Calculated properties

amorphous indium-zinc oxide (1:1 In:Zn), In atom (bonded to 6 O at 2.04 to 2.48 Å), defect-free, quenched sample 7
functional: HSE06 on r²SCAN geometries
remark: such values missed their lab check, which had only other elements; a learned potential made the glass
quadrupole coupling C_Q of ¹¹⁵In: -423 MHz

adsorbate-free Ge(100) with buckled Ge-Ge dimers in a p(2×2) arrangement, C atom (in C8H13Pt; bonded to 3 H and Pt; one of 2 alike) of reacted Pt(MeCp)Me3 (split into C8H13Pt (on Ge) and CH3 (on Ge)), coverage 0.78 per nm²
functional: r²SCAN on r²SCAN+rVV10 geometries
remark: other products may be lower
Bader charge of C (ground state): -0.17 e
Bader charge of C (with the core hole, counting its charge): -1.07 e
adsorbate's gain of Bader electrons with the core hole (which overstates the charge transfer): 0.22
range of the initial-state C 1s shifts over the like atoms (highest less lowest): 0.10 eV

α-cristobalite SiO2(101) surface with 4.9 single silanol groups per nm², band of the Hf-Cl stretch of Cl bonded to Hf (mixed with the bend of OH bonded to C and Hf; one mode per cell) at the reacting site after the step O-HfCl3* + glycol → O-HfCl2(OCH2CH2OH)* + HCl (earlier: HfCl4 binds at O-H and loses Cl as HCl), 1.6 nm² cell
functional: r²SCAN+rVV10
remark: not checked against measurements; the product may have lower forms; less sure, as it couples to atoms that were held
infrared intensity (per cell, field normal to the surface): 14 km/mol

β-Si3N4 (P63/m), O on N's site next to a vacancy of N, on the N site with 3 Si neighbours at a mean 1.73 Å and the N site with 3 Si neighbours at a mean 1.74 Å, net spin 1 μB at charge -1 and 0 μB at charge -2
functional: HSE06
remark: such barriers missed their lab check, and real ones can be far lower
Marcus capture barrier (electron capture at charge -1): 0.10 eV

reaction ScCp2* + H* → Sc(Cp)* + CpH* on Sc/Si-terminated ScSi(010) (axes c < a < b)
functional: optB88-vdW//rev-vdW-DF2
remark: the same calculation in rev-vdW-DF2 missed its lab check; the path's real top is probably higher; only an estimate, as no saddle converged
activation barrier from the separately adsorbed reactants: 2.48 eV

interstitial H in amorphous In-Ga-O with an In/Ga atomic ratio of 2/1, 180-atom sample no. 3
functional: DD-PBE0 + transition-state theory with r²SCAN prefactors
remark: a learned potential made the glass; the activation energy is too high, to judge by measurements
activation energy of the defect's diffusivity (charge +1, 100 to 400 °C): 1.28 eV
log10 of the diffusivity's Arrhenius prefactor in cm²/s (charge +1, 100 to 400 °C): -1.4

slab model of the monoclinic Hf0.5Zr0.5O2 (-111) surface (P21/c, free-standing, 6 cation layers), Hf and Zr in alternate planes, with 2 H2O taken up on each face, doped with 1 Ge for Hf per 44 Å² cell, dopants in the middle layers
functional: LDA on r²SCAN+rVV10 geometries
remark: not checked against measurements
solution energy (taking up rutile GeO2 and giving off monoclinic HfO2): 1.061 eV per Ge

alpha-quartz germanium oxide, Si_Ge-Al_Ge complex, charge +1, spin 1, about C1 symmetry, nucleus: Si with 4 O at 1.60 to 1.70 Å, part of the defect, 4.53 Å from the atom with the most spin
functional: PBEsol on HSE06 geometries
net spin on the atom (in its Voronoi cell): -0.010 electrons

Ni at the Rh(111)/TaN(0001) coincidence interface with N-terminated WC-type TaN, one solute atom per 1.00 nm², matched at 16:13 surface cells, rotated by 13.9°, TaN strained by 1.5% and 1.5%
functional: r2SCAN
remark: this method missed its lab check; an idealized interface, with no sites tried inside the TaN; the host has moments that may be an artifact; the fracture surfaces are metastable
Rice-Wang change in the work of separation per solute atom (negative if embrittling) (solute on the Rh fracture surface): 0.23 eV
change in the work of separation per area (solute on the Rh fracture surface): 0.04 J/m²

titanium substituting for scandium at the coincidence interface of Al3Sc(111) with Si-terminated zinc-blende (3C) SiC(111), one solute atom per 1.16 nm², matched at 4:13 surface cells, rotated by 13.9°, SiC strained by 4.1% and 4.1%
functional: RPBE
remark: the same calculation in r2SCAN missed its lab check; an idealized interface, with no sites tried inside the SiC; the conductor would break within itself first
Rice-Wang change in the work of separation per solute atom (negative if embrittling) (solute on the Al3Sc fracture surface): 0.55 eV

corundum (aluminium oxide), Be_Al, net spin 1 μB at charge 0 and 0 μB at charge -1
functional: HSE06
remark: such values missed their lab check
effective phonon energy (charge 0, along the 0/-1 configuration coordinate): 58 meV
relaxation energy (charge -1, from the geometry of charge 0): 1.52 eV
Huang Rhys factor (charge -1, from the geometry of charge 0): 21
effective phonon energy (charge -1, along the 0/-1 configuration coordinate): 64 meV
emission width at 0 K (electron capture at charge 0): 0.80 eV

ordered AlSb0.75As0.25 (P-43m), H_As, an ordered alloy
functional: HSE06
remark: a further charge may be stable
highest stable charge: 2 e
lowest stable charge: -2 e

ScAl2 (Fd-3m), free-standing 2.84 nm thick (111) film, 25 atomic layers, both faces Al-terminated and cut 1.64 Å above the next Sc layer, 300 K, current along [10-1]
functional: r2SCAN
remark: not checked against measurements
ballistic conductance per width: 15.6 G₀/nm
ballistic conductance per cross-sectional area: 0.427 ×10¹⁵ S/m²
ratio to the bulk's ballistic conductance per area: 0.784
ratio to the bulk's conductivity (at the same constant relaxation time): 0.632

first transition state in the aqueous cleavage of the Ga-O bond of Ga(OH)2(H2O)-OZn(OH)(H2O)2 (a cluster model of an oxide of In, Ga, Zn or Sn, such as IGZO or ITO) by HCl, 3 further explicit waters, etchant at 1 mol/L, its parts already together, a path on which the metal first binds the new group; at this point: Ga-Cl forms
functional: B3LYP-D4/C-PCM
magnitude of the imaginary frequency: 38 cm-1

interstitial hydrogen near the interface of a HfO2 layer on Ga-terminated GaAs(001), 5.4 Å into the GaAs from interface 2, the lower cation-terminated (001) face of GaAs against HfO2, bonded to 1 As + 1 Ga at charge +1, bonded to 1 Ga at charge -1
functional: HSE06
remark: one site in one model; a metastable level; this method missed its lab check
transition level above valence band of GaAs (+1/0): 1.19 eV
transition level below conduction band of GaAs (+1/0): 0.06 eV
transition level above valence band of amorphous HfO2 (+1/0): 3.41 eV
transition level below conduction band of amorphous HfO2 (+1/0): 2.14 eV

Si2N2O (disilicon dinitride oxide) (Cmc21), F_O-Al_Si complex, charge -1, spin 1/2, about C1 symmetry, nucleus: O with 2 Si at 1.62 to 1.63 Å, 3.9 Å from the atom with the most spin
functional: HSE06
remark: this charge is never the stable one
net p spin on the atom (in its PAW sphere): 0.002 electrons

rock-salt MgO with 4 Ga for Mg and 2 Mg vacancies in 16 formula units, lowest arrangement found, stress-free, space group C2/m, pseudocubic axes a ≤ b ≤ c, single domain at 0 K and fixed strain
functional: r²SCAN+rVV10 with PBEsol's Born charges and ε∞
remark: this method missed its lab check; r2SCAN+rVV10 misses the rise in permittivity seen in real (Be,Mg)O films
mean static permittivity: 14.0
static permittivity along a: 10.3
static permittivity along b: 10.8
static permittivity along c: 20.9

ferroelectric orthorhombic hafnium dioxide, Zr_Hf-N_O complex, charge 0, spin 1/2, on the O site with 3 Hf at a mean 2.10 Å, about C1 symmetry, nucleus: Zr with 6 O at 2.04 to 2.24 Å and 1 N at 2.19 Å, part of the defect, 2.19 Å from the atom with the most spin
functional: r²SCAN on HSE06 geometries
remark: the electron may be partly the host's own
net spin on the atom (in its Voronoi cell): -0.008 electrons

a single Pt adatom at a close-packed step of Rh(100)
functional: PBEsol
energy at the step's foot relative to the terrace: -0.433 eV

aqueous reaction H3PO4 + Al(OH)2(NHAlCl2(H2O))(H2O) → P(O)(OH)2(OAlCl2(H2O)) + Al(OH)2(NH2)(H2O), undissociated molecules at 1 mol/L in pure water, no explicit solvent
functional: DLPNO-CCSD(T)/CBS//B3LYP-D4 plus ωB97M-V/SMD solvation
remark: checked against only a few measurements
Gibbs energy of reaction at 25 °C: -61.6 kJ/mol

CoF2(110), reaction Co* + F* + Hhfac(g) → Co(hfac)* + HF(g) at a top Co atom (originally bonded to 5 F), 1.25 nm² cell
functional: rev-vdW-DF2//r²SCAN+rVV10
remark: not checked against measurements; its electronic state is in doubt
reaction energy of the ligand's uptake: -0.66 eV

periodic anatase TiO2/SiO2 (100) heterostructure, 3 and 1 cation planes in turn, stress-free, space group Pmma
functional: HSE06 on r²SCAN+rVV10 geometries
remark: not checked against measurements
calculated band gap: 3.41 eV

O-for-C substitution in the near-interface region of SiO2 on polar-oriented 4H-SiC, 0.5 Å into the 4H-SiC from interface 1, the Si face, (0001), of 4H-SiC against SiO2, at a site bonded to 4 Si, Fermi level at the VBM of 4H-SiC, against O2 molecules and graphite
functional: HSE06
remark: one site in one model; its depth differs with its charge; not checked against measurements
formation energy (charge +1): -2.48 eV

amorphous In-Ga-Zn oxide (In:Ga:Zn = 10:1:1), O atom (bonded to 4 In; to 3 In without the defect; 3.78 Å from the defect) at interstitial H (charge +1; as a hydroxyl; nearest metals In at 2.6 Å, In at 2.6 Å, Zn at 2.7 Å, In at 2.8 Å and In at 3.3 Å)
functional: LAK on r²SCAN geometries
remark: such values missed their lab check; a learned potential made the glass
quadrupole coupling C_Q of ¹⁷O: 2.15 MHz